Within r2SCAN+rVV10, the coincidence interface of Mo(110) with TiN(001) (matched at 12:10 surface cells, rotated by 26.2°, TiN strained by -1.9% and -4.1%) (remark: not checked against measurements; an idealized interface; the partner is strained, as a thick film wouldn't be) is found to have a work of separation for cleavage within the Mo, with its interfacial layer left attached of 5.65 J/m².